Q: What does r2SCAN+rVV10 give for a vacancy of Al at the 180° domain wall on (21-30) in wurtzite AlN (an IDB* with a kink every 2½ cells, whose step moves those kinks, charge -3, one defect per 82 Å² of wall) (remark: not checked against measurements; a lower path may be missing; uncorrected for its images' field, which can attract the wall)?
A: The barrier for the wall to step through the defect (easier direction) is 0.269 eV, the barrier for the wall to step through the defect (harder direction) is 0.280 eV, the highest overall climb for the wall to pass the defect (easier direction) is 1.636 eV and the highest overall climb for the wall to pass the defect (harder direction) is 1.839 eV.